First-principles data

We ran HSE06+D3(BJ)//r2SCAN+rVV10 on Ni_4 cluster on monolayer WS2 (minimum-energy configuration found, non-reacted with the surface) (remark: the same calculation in r2SCAN+rVV10 missed its lab check; the program warned about an electronic state) and found that its binding energy per atom against isolated adatoms (positive if bound) is 0.12 eV. When Ta3 cluster adsorbed on clean GaN(10-10) (minimum-energy configuration found, non-reacted with the surface) is calculated with GGA-PBEsol (remark: the same calculation in r2SCAN+rVV10 missed its lab check; rests on an intact structure that is metastable against reacting with the surface; the flat form isn't level), the binding energy per atom against isolated adatoms (positive if bound) is 0.17 eV, the energy to detach one atom as an isolated adatom is 0.95 eV, the energy per atom relative to the bulk metal is 2.22 eV and the binding energy per atom against free atoms (positive if bound) is 6.71 eV. When N2 adsorbed on Si-terminated PtSi(011) (axes b < a < c) is calculated with rev-vdW-DF2 (remark: this method missed its lab check on binding energies), the harmonic free energy of adsorption at 10 Pa (200 °C) is 0.76 eV, the harmonic free energy of adsorption at 10 Pa (300 °C) is 0.93 eV and the harmonic free energy of adsorption at 10 Pa (400 °C) is 1.10 eV. We ran ωB97M-V//r2SCAN+rVV10 on aniline adsorbed on amorphous SiO2 with 4.1 OH per nm² (molecular adsorbate, areal density 0.69 nm⁻²) (remark: the same calculation in r2SCAN+rVV10 missed its lab check; one small patch, and a learned potential made the glass; the surface is metastable, as it has a lower form) and found that its adsorption energy (negative if bound) is -1.17 eV.